When tetragonal Zn₄PbS₅ (I4/mmm) is calculated with PBE (remark: doubtful), the electronic DOS in a window of about ±0.2 eV centered on the Fermi energy is 0.103 states/eV per atom. When hexagonal Ag2O (P-3m1) (+4.5% biaxial strain in the (0001) plane, other dimensions held) is calculated with LDA, the electronic DOS in a window of about ±0.2 eV centered on the Fermi energy is 0.638 states/eV per atom, the average Fermi velocity is 3.758 10⁵ m/s, the energy difference ΔE with respect to the unstrained lattice is 39.29 meV atom⁻¹ and the mean in-plane normal stress in the tension-positive convention is 9.280 GPa. We ran rSCAN on cubic RbO (F-43m) and found that its electronic DOS in a window of about ±0.2 eV centered on the Fermi energy is 4.841 states/eV per atom and its average Fermi velocity is 0.614 10⁵ m/s. We ran r2SCAN on tetragonal Au₂Y (I4/mmm) (constrained to the ScAu₂ lattice) and found that its electronic DOS in a window of about ±0.2 eV centered on the Fermi energy is 0.315 states/eV per atom and its average Fermi velocity is 7.256 10⁵ m/s. We ran r2SCAN on orthorhombic CuAg₂Sb (Pmn2₁) and found that its electronic DOS in a window of about ±0.2 eV centered on the Fermi energy is 0.216 states/eV per atom. We ran LDA on Mn3Fe3Pb2 (P-6m2) (on the lattice of Mn3Fe3Sn2) and found that its electronic DOS in a window of about ±0.2 eV centered on the Fermi energy is 0.864 states/eV per atom, its spin polarization P close to the Fermi level is 33.79 % and its maximum site-projected spin moment is 1.731 μB. When hexagonal ZnAgLa (P-6m2) (uniaxial strain ε = -1% along [11-20]) is calculated with PBE, the electronic DOS in a window of about ±0.2 eV centered on the Fermi energy is 0.783 states/eV per atom, the energy difference ΔE with respect to the unstrained lattice is 0.473 meV atom⁻¹ and the tension-positive uniaxial stress is -0.582 GPa. When α-tungsten diphosphide (external pressure of 3 GPa) is calculated with r2SCAN, the electronic DOS in a window of about ±0.2 eV centered on the Fermi energy is 0.256 states/eV per atom. When orthorhombic Mo₂W₅ (Fmmm) (biaxially strained by -1.5% in the (001) plane) is calculated with PBE, the electronic DOS in a window of about ±0.2 eV centered on the Fermi energy is 0.486 states/eV per atom, the energy difference ΔE with respect to the unstrained lattice is 12.84 meV atom⁻¹ and the mean in-plane normal stress in the tension-positive convention is -8.533 GPa. When trigonal In₂NP (P3m1) is calculated with PBE+D3(BJ), the electronic DOS in a window of about ±0.2 eV centered on the Fermi energy is 0.122 states/eV per atom. When trigonal InNi (P3m1) (constrained to the AgIn lattice) is calculated with r2SCAN (remark: doubtful), the electronic DOS in a window of about ±0.2 eV centered on the Fermi energy is 0.818 states/eV per atom and the average Fermi velocity is 3.461 10⁵ m/s. When orthorhombic AlAuSc₂Ge₂ (Pmm2) is calculated with vdW-DF, the electronic DOS in a window of about ±0.2 eV centered on the Fermi energy is 0.510 states/eV per atom. We ran PBEsol on TaNb2CN2 (C2) (remark: doubtful: the k-mesh, or the interpolation on it, may be too coarse) and found that its electronic DOS in a window of about ±0.2 eV centered on the Fermi energy is 0.419 states/eV per atom. We ran PBEsol on Pd2ScHg (Fm-3m) and found that its electronic DOS in a window of about ±0.2 eV centered on the Fermi energy is 0.594 states/eV per atom. We ran PBE on delta-tungsten mononitride and found that its electronic DOS in a window of about ±0.2 eV centered on the Fermi energy is 0.522 states/eV per atom, its average Fermi velocity is 6.948 10⁵ m/s, its G_Hill is 164.4 GPa, its modulus of elasticity (Hill average) is 430.5 GPa and its energy relative to wurtzite is -2.34 meV atom⁻¹. In the lab, WN (phase not stated) shows a Young's modulus of 390 GPa (single crystal). When RhCuAl4 (Cmmm) (at 10 GPa) is calculated with vdW-DF-C09, the electronic DOS in a window of about ±0.2 eV centered on the Fermi energy is 0.381 states/eV per atom. We ran PBEsol on trigonal GaAl₂NSb₂ (P3m1) and found that its electronic DOS in a window of about ±0.2 eV centered on the Fermi energy is 0.273 states/eV per atom. We ran PBEsol on trigonal NbTaC (P3m1) (remark: doubtful: the k-mesh, or the interpolation on it, may be too coarse) and found that its electronic DOS in a window of about ±0.2 eV centered on the Fermi energy is 0.288 states/eV per atom. When rock-salt boron monophosphide is calculated with LDA, the electronic DOS in a window of about ±0.2 eV centered on the Fermi energy is 0.377 states/eV per atom, the average Fermi velocity is 10.72 10⁵ m/s and the E − EZB is 1045 meV atom⁻¹. When cubic LaCd₄Ba (F-43m) (uniaxial strain ε = -0.75% along [001]) is calculated with PBEsol, the electronic DOS in a window of about ±0.2 eV centered on the Fermi energy is 0.683 states/eV per atom, the energy difference ΔE with respect to the unstrained lattice is 0.377 meV atom⁻¹ and the tension-positive uniaxial stress is -0.472 GPa. We ran RPBE on hexagonal AgCo (P-6m2) and found that its electronic DOS in a window of about ±0.2 eV centered on the Fermi energy is 0.979 states/eV per atom, its average Fermi velocity is 3.472 10⁵ m/s, its spin polarization P close to the Fermi level is -70.76 % and its maximum site-projected spin moment is 1.876 μB. When rhombohedral InCu₂Ir (R3m) (external pressure of 2.5 GPa) is calculated with LAK, the electronic DOS in a window of about ±0.2 eV centered on the Fermi energy is 0.453 states/eV per atom. When orthorhombic WCTe (Cmc2₁) is calculated with r2SCAN, the electronic DOS in a window of about ±0.2 eV centered on the Fermi energy is 0.453 states/eV per atom. When tetragonal CuNiLi₂O₄ (I-4m2) is calculated with PBE, the electronic DOS in a window of about ±0.2 eV centered on the Fermi energy is 0.324 states/eV per atom.